r2SCAN+rVV10 gives amorphous aluminum hafnium zirconium oxynitride (Al0.76Hf0.13Zr0.11O0.861N0.506) (remark: a learned potential made the glass) a harmonic phonon specific heat at 100 K of 0.165 J g⁻¹ K⁻¹, a harmonic phonon specific heat at 150 K of 0.279 J g⁻¹ K⁻¹, a harmonic phonon specific heat at 200 K of 0.380 J g⁻¹ K⁻¹, a harmonic phonon specific heat at 250 K of 0.462 J g⁻¹ K⁻¹, a harmonic phonon specific heat at 300 K of 0.527 J g⁻¹ K⁻¹ and a harmonic phonon specific heat at 400 K of 0.615 J g⁻¹ K⁻¹.

r2SCAN+rVV10 predicts that amorphous hafnium silicon oxynitride (Hf0.87Si0.13O1.195N0.537) (remark: a learned potential made the glass) has a harmonic phonon specific heat at 100 K of 0.114 J g⁻¹ K⁻¹, a harmonic phonon specific heat at 150 K of 0.167 J g⁻¹ K⁻¹, a harmonic phonon specific heat at 200 K of 0.210 J g⁻¹ K⁻¹, a harmonic phonon specific heat at 250 K of 0.244 J g⁻¹ K⁻¹, a harmonic phonon specific heat at 300 K of 0.269 J g⁻¹ K⁻¹ and a harmonic phonon specific heat at 400 K of 0.303 J g⁻¹ K⁻¹.

r2SCAN+rVV10 gives amorphous Ti0.53Ga0.3Si0.17Ox (remark: a learned potential made the glass) a harmonic phonon specific heat at 100 K of 0.233 J g⁻¹ K⁻¹, a harmonic phonon specific heat at 150 K of 0.366 J g⁻¹ K⁻¹, a harmonic phonon specific heat at 200 K of 0.472 J g⁻¹ K⁻¹, a harmonic phonon specific heat at 250 K of 0.555 J g⁻¹ K⁻¹, a harmonic phonon specific heat at 300 K of 0.619 J g⁻¹ K⁻¹ and a harmonic phonon specific heat at 400 K of 0.705 J g⁻¹ K⁻¹.

r2SCAN gives amorphous Fe0.86P0.14 (remark: a learned potential made the glass; some cells are partly ordered) a harmonic phonon specific heat at 500 K of 0.460 J g⁻¹ K⁻¹ and a harmonic phonon specific heat at 600 K of 0.465 J g⁻¹ K⁻¹.

r2SCAN+rVV10 predicts that amorphous Si79P21 oxide (remark: a learned potential made the glass) has a harmonic phonon specific heat at 500 K of 0.964 J g⁻¹ K⁻¹ and a harmonic phonon specific heat at 600 K of 1.03 J g⁻¹ K⁻¹.

r2SCAN+rVV10 predicts that amorphous Sb0.29S0.24Se0.24Ge0.23 (remark: a learned potential made the glass) has a harmonic phonon specific heat at 100 K of 0.214 J g⁻¹ K⁻¹, a harmonic phonon specific heat at 150 K of 0.257 J g⁻¹ K⁻¹, a harmonic phonon specific heat at 200 K of 0.279 J g⁻¹ K⁻¹, a harmonic phonon specific heat at 250 K of 0.291 J g⁻¹ K⁻¹, a harmonic phonon specific heat at 300 K of 0.298 J g⁻¹ K⁻¹ and a harmonic phonon specific heat at 400 K of 0.306 J g⁻¹ K⁻¹.

r2SCAN+rVV10 predicts that amorphous Ta0.5La0.31Hf0.19Ox (remark: a learned potential made the glass) has a harmonic phonon specific heat at 500 K of 0.344 J g⁻¹ K⁻¹ and a harmonic phonon specific heat at 600 K of 0.355 J g⁻¹ K⁻¹.

r2SCAN+rVV10 predicts that amorphous Ge60Bi34Si6 oxide (remark: a learned potential made the glass) has a harmonic phonon specific heat at 500 K of 0.423 J g⁻¹ K⁻¹ and a harmonic phonon specific heat at 600 K of 0.439 J g⁻¹ K⁻¹.